{"compound": "Sr2Pt4Zn3In", "space_group": "P-4m2", "method": "r2SCAN meta-GGA", "density of states within about 0.4 eV of the Fermi level [states/eV per atom]": 0.327}